First-principles data

Crystal; Symmetry; Case; Functional; Remark; Result
hexagonal Mg2Ga; P-62m, no. 189; (10-10)-oriented surface, slab thickness = 6.7 Å; v2-sregTM; -; E_vac − EF 3.97 eV
monoclinic Ba2Mg2Ga; C2/c, no. 15; (001)-oriented surface, slab thickness = 11.2 Å; r2SCAN+D3(BJ); -; E_vac − EF 2.74 eV
monoclinic Cd4ZnS3Se2; Cm, no. 8; -; r2SCAN; -; atomic volume 25.4 Å3/atom
LaSe2; P21/c; (001) surface, 4.2 Å film; HISS+SOC; -; ionisation energy 6.76 eV
cubic GdSc3Cu16Ga4; P-43m, no. 215; -; PBEsol; -; "electronic density of states near the Fermi level (within about 0.4 eV) 0.244 states/eV per atom; spin polarisation in the vicinity of the Fermi level -1.14 %; largest atomic spin magnetic moment 6.789 μ_B"
Ta2MoAlN2; P21/m; W substituting for Ta (site 1 of 2), 1 in 8; rMS-RPBEl; -; electronic density of states near the Fermi level (within about 0.4 eV) 0.391 states/eV per atom
RuPdAs; F-43m; Ge substituting for As, 1 in 16; r2SCAN+D3(BJ)-ATM; -; substitution energy E_sub 0.12 eV
monoclinic BiSb2GaTe6; Cm, no. 8; freestanding sheet, 3L; PBEsol+D3(BJ); doubtful; ionisation energy 4.79 eV